First-principles data

## WPd4Au in No. 47, Li substitutional on Pd (next to 4 Au, 7 Pd and 1 W), 1/24 substitution
HSE results
DOS near E_F (about ±0.4 eV): 0.408 states/eV per atom

## VMoMn4 in No. 216, neutral vanadium vacancy, simulation box of 24 atoms
MGGAC results
DOS near E_F (about ±0.4 eV): 1.255 states/eV per atom

## LaPtGe3 in No. 10
OFR2 results
DOS near E_F (about ±0.4 eV): 0.322 states/eV per atom

## ZrTi2VN4 in No. 22, neutral Zr vacancy, simulation box of 32 atoms
r²SCAN results
DOS near E_F (about ±0.4 eV): 0.314 states/eV per atom
M_tot per cell: 0.001 μ_B
largest atomic spin magnetic moment: 1.663 μ_B

## TaVCu in No. 65
GGA-PBEsol results
DOS near E_F (about ±0.4 eV): 0.839 states/eV per atom
mixing enthalpy with respect to Fmmm V2Cu and Fmmm Ta2Cu: 18.97 meV per atom

## Mg4La2PtPd in Amm2, Ba substituting for La (next to 10 Mg and 3 Pd), 1 in 6
OFR2 results
DOS near E_F (about ±0.4 eV): 0.580 states/eV per atom

## NbMo2ReS8 in No. 25
HSE12s+SOC results
DOS near E_F (about ±0.4 eV): 0.260 states/eV per atom

## CsCl-type ruthenium monoaluminide, Cr substitutional on Al, 1/16 substitution
AM05 results
DOS near E_F (about ±0.4 eV): 0.795 states/eV per atom

## VMo4Si10 in No. 139, As substitutional on Si (site 1 of 5), 10% As substitution
GGA-PBEsol results
DOS near E_F (about ±0.4 eV): 0.181 states/eV per atom

## TaNb5V2C4 in No. 6
HSE03 results
DOS near E_F (about ±0.4 eV): 0.331 states/eV per atom

## Cu8In6Sn6BiSb3 in Pm
HSE results
DOS near E_F (about ±0.4 eV): 0.313 states/eV per atom

## YPd6Al in No. 123, neutral antisite Y on the Pd sublattice (next to 8 Pd and 4 Y), simulation box of 32 atoms
HSE results
DOS near E_F (about ±0.4 eV): 0.214 states/eV per atom

## Ca2CoWO6 in No. 225
WC results
DOS near E_F (about ±0.4 eV): 0.366 states/eV per atom
near-E_F spin polarization: -56.10 %
largest atomic spin magnetic moment: 2.499 μ_B

## Ti2NiZn5 in I4/mmm, neutral Ni-on-Ti antisite, 32-atom cell
GGA-PBEsol results
DOS near E_F (about ±0.4 eV): 0.642 states/eV per atom
near-E_F spin polarization: -2.28 %

## Cr2Ru in No. 227
r²SCAN+SOC results
DOS near E_F (about ±0.4 eV): 0.798 states/eV per atom

## Sc2ZrN3 in P-3m1, Mo substituting for Zr, 1 in 4
r²SCAN results
DOS near E_F (about ±0.4 eV): 0.217 states/eV per atom

## Rh5Cu2 in No. 71
LDA results
DOS near E_F (about ±0.4 eV): 1.301 states/eV per atom

## Y2PdAu3Ga4 in C222, Pb substituting for Ga (site 2 of 3), 1 in 12
r²SCAN results
DOS near E_F (about ±0.4 eV): 0.447 states/eV per atom

## β-TiCu4, (100) face, film 8.9 angstroms in thickness
GGA-PBEsol results
DOS near E_F (about ±0.4 eV): 0.579 states/eV per atom

## molybdenum hemicarbide in No. 162, Re substitutional on Mo, 1/18 substitution
GGA-PBEsol results
DOS near E_F (about ±0.4 eV): 0.650 states/eV per atom

## Sr2Pt3PdAl4 in No. 115, neutral antisite Al on the Pt sublattice (4-fold site), simulation box of 30 atoms
HSEsol results
DOS near E_F (about ±0.4 eV): 0.407 states/eV per atom

## Pd6Ag2Ge in No. 189, neutral Ag vacancy, simulation box of 27 atoms
HSE results
DOS near E_F (about ±0.4 eV): 0.314 states/eV per atom

## merenskyite (palladium ditelluride)
HSE results
DOS near E_F (about ±0.4 eV): 0.356 states/eV per atom

## ScRh6Ga5 in No. 12, neutral Rh vacancy (next to 7 Ga, 6 Rh and 1 Sc), simulation box of 36 atoms
r²SCAN results
DOS near E_F (about ±0.4 eV): 0.306 states/eV per atom

## Zr4AlFe15Au4 in No. 160
HISS results
remark: doubtful: the cells may be in different spin or electronic states, so their differences needn't come from the stated change
DOS near E_F (about ±0.4 eV): 0.300 states/eV per atom
near-E_F spin polarization: -5.34 %
largest atomic spin magnetic moment: 3.115 μ_B

## RhCu5 in Cmmm
r²SCAN results
DOS near E_F (about ±0.4 eV): 0.512 states/eV per atom

## MgPtPd2 in No. 123, Au substitutional on Pd, 1/16 substitution
r²SCAN results
DOS near E_F (about ±0.4 eV): 0.766 states/eV per atom

## δ-elemental chromium, Y substitutional (12-fold site), 1/32 substitution
LDA results
DOS near E_F (about ±0.4 eV): 0.998 states/eV per atom

## B6C in No. 166
LDA results
DOS near E_F (about ±0.4 eV): 0.169 states/eV per atom

## Pt2CuAl in No. 123, Sc substitutional on Cu, 1/8 substitution
r²SCAN+D3(BJ)+SOC results
DOS near E_F (about ±0.4 eV): 0.250 states/eV per atom

## SnGe5Si8 in No. 160, neutral antisite Sn on the Ge sublattice (site 1 of 5), simulation box of 42 atoms
GFN1-xTB (tight binding) results
DOS near E_F (about ±0.4 eV): 0.105 states/eV per atom

## Nb3Ni in No. 223
rev-vdW-DF2 results
DOS near E_F (about ±0.4 eV): 1.158 states/eV per atom